Simulation summary

r²SCAN run on Li₅Cd₄ [No. 164] finished: DOS near EF (about ±0.2 eV) = 0.354 states/eV per atom
LDA (VWN) run on SrCaAuSb [No. 216] (remark: doubtful) finished: electron band mass = 0.32 m0
PET-OMAD-S (machine-learned potential) run on Cd₂HgSe₃ [No. 156] finished: mean atomic volume = 28.4 Å3/atom
r²SCAN run on Rb₃LuBr₄Cl₂ [No. 2] finished: highest Gamma-point phonon wavenumber of the calculated cell = 251.0 cm^-1, Rb₃LuCl₆–Rb₃LuBr₆ mixing energy (R-3 endmembers as reference) = -8.020 meV per atom
HSE run on Sn2GeSi5 [P3m1], +1.6% biaxial strain in the (0001) plane finished: mean atomic volume = 24.5 Å3/atom
r²SCAN run on Ag₃InAl₂Se₆ [No. 82] finished: electron band mass = 0.14 m0
HSE run on ZnScAlSe₃Te [No. 1] finished: calculated electronic band gap = 2.11 eV
PET-OMAD-S (machine-learned potential) run on Zn₄OTe₃ [No. 215], +3% biaxial strain in the (001) plane, other dimensions held finished: lowest optical phonon frequency at Γ (imaginary shown as negative) = 64.41 cm^-1
GW (G0W0@HSE06) run on CaInICl₂ [No. 36] finished: calculated electronic band gap = 4.74 eV
HSE03 run on CaMgZn₂Ga [No. 119] (remark: without LO-TO splitting) finished: highest Γ-point phonon frequency = 237 cm^-1
r²SCAN run on NaLi₂BiI₆ [No. 146] finished: lowest optical phonon frequency at Γ (imaginary shown as negative) = 37.01 cm^-1, orientationally averaged electronic relative permittivity εr,∞ = 4.564, direction-averaged n(0) = 2.136, optical birefringence (extraordinary minus ordinary) = -0.026
PET-OMAD-S (machine-learned potential) run on MoAlSb [No. 107] finished: elastic stiffness c44 = 124.9 GPa, Poisson's ratio (Voigt–Reuss–Hill average) = 0.193, longitudinal wave velocity of the polycrystalline aggregate = 6.130 km s⁻¹, speed of sound (shear waves, polycrystal) = 3.783 km s⁻¹, Debye temperature (elastic) = 485.1 K
GGA-PBEsol run on CsAlC2S3O3 [P1] finished: calculated electronic band gap = 1.79 eV
PET-OMat-S (machine-learned potential) run on CaS₂ (calcium disulfide) [No. 140] finished: Hill shear modulus = 32.55 GPa, VRH Young's modulus = 81.08 GPa, elastic stiffness c11 = 90.70 GPa, elastic stiffness c12 = 60.43 GPa, elastic stiffness c13 = 20.33 GPa, elastic stiffness c33 = 98.02 GPa
GGA-PBEsol run on Sr4GeSI2 [P2/m] finished: bulk modulus B = 26 GPa
rev-vdW-DF2 run on Ag₂ZnGeTe₄ [No. 121] finished: formation energy = -0.17 eV per atom